{"compound": "α-cristobalite SiO2(101) with 4.9 single silanols per nm²", "system": "band of the O-H stretch of weakly hydrogen-bonded OH bonded to Si (the lower in wavenumber of 2 such; one mode per cell) at the reacting site before the step O-H* + GaMe3 → O-GaMe2* + CH4, 1.6 nm² cell", "method": "PBEsol", "remark": "not checked against measurements", "surface-normal component of the infrared intensity per cell [km/mol]": 15}